Computed values

| formula | case | method | remark | log10 of the equilibrium site occupancy (fraction of sites) by the intact molecule at 250 °C, neglecting reactions |
|---|---|---|---|---|
| clean Co(0001) | bis(acetylacetonato)dicarbonylruthenium adsorbed, 1.47 nm² surface unit cell, gas-phase pressure of 10 Pa | transition-state theory on optB88-vdW//r²SCAN+rVV10 | not checked against measurements; crowded by its periodic images; the adsorbed molecule has a nearly broken bond | -0.5 |